## AcLi2NaP2 (P-3m1)
DFT-HSE06 results
me*: 0.47 m_e

## zinc aluminate spinel (Fd-3m)
DFT-HSE06 results
me*: 0.37 m_e

## ordered Cd0.6Zn0.4Te0.8Se0.2 (Cm), at 1.5 GPa
DFT-PBEsol results
me*: 0.07 m_e

## HgCaBaP2 (Cmc2_1)
AM05 results
me*: 0.16 m_e

## MoMgPb2O6 (C2/m)
WC results
me*: 0.93 m_e

## HfGeSi2O8 (P3)
DFT-PBEsol results
me*: 0.65 m_e

## Ca4Mg2As2BiSb (Cm)
DFT (LDA) results
remark: doubtful
me*: 0.29 m_e

## NbSr3N3 (Cmcm), on the lattice of Ca3NbN3
DFT-PBEsol results
me*: 0.68 m_e

## half-Heusler PtTiGe (F-43m), +1.2% shear strain between [001] and [110]
SCAN+rVV10 results
remark: doubtful
me*: 0.57 m_e

## NaSc2SbO6 (R3)
WC results
me*: 0.65 m_e

## zinc(II) selenide (ZnSe) (P4_2/mnm), +1.5% biaxial strain in the (100) plane, other dimensions held
DFT-HSE06 results
me*: 0.14 m_e
experiment: unstrained ZnSe (F-43m): electron mass = 0.16 m_e (298 K, density-of-states)

## AlSc4AgSe8 (P-42m), +1.2% uniaxial strain along [100]
DFT-r2SCAN results
remark: doubtful
me*: 2.56 m_e

## PbSnMgTe3 (C2/c), C2 order with 71% unlike pairs
DFT-PBEsol results
remark: doubtful
me*: 0.21 m_e

## CsCdCO3H (P-6m2)
DFT-PBEsol results
me*: 0.32 m_e

## LaSH (P-6m2), at 12 GPa
DFT-PBEsol results
me*: 0.34 m_e

## In3Ga3AsP5 (Pm)
DFT-r2SCAN results
remark: doubtful
me*: 0.13 m_e

## alpha-tetrafluoromethane (C2/c), at 3 GPa
r2SCAN+D4 results
me*: 0.65 m_e

## MgLi2GeS4 (I-42m)
r2SCAN-L results
me*: 0.64 m_e

## beryllium selenide (BeSe) (P-3m1), on the lattice of BeS
DFT (LDA) results
me*: 0.49 m_e

## Zr3TiS8 (R-3m)
rev-vdW-DF2 results
me*: 0.49 m_e

## magnesium telluride (MgTe) (R-3m)
HSE06+D3(BJ) results
me*: 0.36 m_e

## PbSnLi8O8 (Amm2)
mBJ results
me*: 0.82 m_e

## CsAlS2 (C2/c), -2.25% uniaxial strain along [010], other dimensions held
DFT-PBEsol results
me*: 0.32 m_e

## Ir5Ta4P5 (I-4), at 4 GPa
DFT-PBEsol results
remark: doubtful
me*: 0.49 m_e

## Ga2Zn3Se6 (R3), +1% biaxial strain in the (10-10) plane
DFT-PBEsol results
me*: 0.13 m_e

## C2H4N2Se2 (P2_1/c), on the lattice of C2H4N2S2
DFT (LDA) results
me*: 1.04 m_e

## mercury(I) iodide (HgI) (I4/mmm)
rev-vdW-DF2 results
me*: 0.17 m_e

## Mo2HfSe8 (P-3m1)
MVS results
me*: 0.71 m_e

## ordered Cs0.5K0.5InF3 (R3), +2.4% biaxial strain in the (10-10) plane, other dimensions held
DFT-PBEsol results
remark: doubtful
me*: 0.69 m_e

## CdCaOS (P6_3mc), +1.5% uniaxial strain along [0001]
DFT-r2SCAN results
me*: 0.29 m_e

## C20H18 (C2), +3.6% biaxial strain in the (001) plane, other dimensions held
HLE16 results
me*: 5.33 m_e

## Sc5C3N (P6_3mc)
DFT-r2SCAN results
remark: doubtful: the gap is so narrow that the bands may be inverted
me*: 0.97 m_e